Computed values

Crystal & Case & Theory & Remark & Result \\
\hline
monoclinic (P21/c) HfO2 with Y on 3.12% of the cation sites, Sc on 3.12% of the cation sites and compensating vacancies on 1.56% of the O sites & stress-free, one quasi-random Hf30YScO63 cell & r2SCAN+rVV10 & - & lattice angle β 99.2 deg; cell volume per cation 34.42 Å3 \\
V_O with NH added, near the amorphous HfO$_2$/amorphous In$_2$O$_3$ interface & 0.6 Å deep in a-In$_2$O$_3$, measured from interface 1 & DFT (r2SCAN) & one site in one model; a metastable level in HSE06; the glass itself may hold the carrier; the passivant doesn't stay bonded at the defect; includes a wider rearrangement of the stack; the same calculation in HSE06 missed its lab check & Fermi level above the amorphous In$_2$O$_3$ VBM at which charge states +4 and +3 have equal formation energy 0.79 eV; Fermi level above the amorphous In$_2$O$_3$ VBM at which charge states +3 and +2 have equal formation energy 0.32 eV \\
hydroxyl-covered (0001) face of alpha-Al$_2$O$_3$ with 15.3 bridged OH groups/nm² & band of the O-H stretch of weakly hydrogen-bonded OH bonded to two Al (the higher in wavenumber of 2 such; 2 modes per cell) at the reacting site after the step O-H* + MoOCl4 → O-MoOCl3* + HCl, supercell cross-section 1.4 nm² & rev-vdW-DF2 & the product may have lower forms & bond length averaged over the stretching bonds 0.977 Å \\
free-standing (101) slab of tetragonal (P42/nmc) HfO$_2$ with 5 cation layers & reference cell for hkl: 3.6 × 3.6 × 5.2 Å, adsorbate loading per face: 4 H$_2$O per 45 Å² & one-shot HSE06 on r2SCAN+rVV10 orbitals and geometries & not checked against measurements; it may have no barrier to the lower form; some molecules are loosely bound and turn easily; sensitive to the arrangement of H; only metastable; the k-mesh can miss a band edge & surface ionization potential on the side where the vacuum level lies higher 6.66 eV; ionization potential (IP) at the face with the lower vacuum level 6.42 eV; electron affinity of the surface with the higher vacuum level 0.69 eV; electron affinity of the surface with the lower vacuum level 0.45 eV; calculated band gap (counting any surface states) 5.97 eV \\
H$_3$PO$_4$-induced splitting of Si(GeH$_3$)(OH)$_2$-GeH$_3$ (SiGe model cluster) at its Si–Ge bond under aqueous conditions & extra explicit waters: 3, etchant: 1 M, mechanism: associative & ωB97M-V/SMD//B3LYP-D4 & this method missed its lab check & ΔG$_{RC}$ relative to isolated reactants (T = 25 °C) 17.3 kJ mol⁻¹; free energy of the Si–O bond-forming transition state TS1 relative to the isolated reactants at 25 °C 70.5 kJ mol⁻¹; free energy of intermediate 1 (adduct) at 25 °C with respect to the separated reactants 64.8 kJ mol⁻¹; G(TS2) − G(separated reactants) for the Si–Ge bond-breaking step at 25 °C 79.7 kJ mol⁻¹; ΔG(separated reactants → Int2) at 25 °C, with the bond cleaved and a new substituent on the central atom 60.4 kJ mol⁻¹; G$_{rel}$ of the product complex (25 °C, reference: infinitely separated reactants) -81.1 kJ mol⁻¹ \\
As(OEt)3 adsorbed on α-cristobalite SiO2(101) with 4.9 single silanols per nm² & adsorbed as the whole molecule, 0.61 per square nanometre & r2SCAN+rVV10 & - & shortest H-bond distance r(H···O), surface-donated 1.76 Å; largest change in As-O bond length on adsorption 0.046 Å; largest change in C-O bond length on adsorption 0.028 Å \\
two-atom system of uncharged In and Hf in free space & lowest-energy electronic solution found, head-on encounter, energy as E$_{CM}$ & scalar-relativistic r2SCAN & not checked against measurements; lacks spin-orbit coupling, which matters here & r$_{min}$(E = 1 eV) 2.179 Å; r$_{min}$(E = 3 eV) 2.038 Å; r$_{min}$(E = 10 eV) 1.795 Å; r$_{min}$(E = 30 eV) 1.526 Å; r$_{min}$(E = 100 eV) 1.225 Å \\
β-Si$_3$N$_4$(0001) functionalized with NH$_2$ at 6.0/nm² and NH at 6.0/nm² & band of the N-C stretch of CH3 bonded to N (the 3rd highest in wavenumber of 3 such; 2 modes per cell) at the reacting site after the step N-H* + Hf(NEtMe)4 → N-Hf(NEtMe)3* + HNEtMe, supercell cross-section 1.5 nm² & r2SCAN+rVV10 & such values missed their lab check in r2SCAN+rVV10; the product may have lower forms & min. harmonic freq. in the band 995 cm^-1; position of the band's highest-lying mode in the harmonic approximation 1006 cm^-1 \\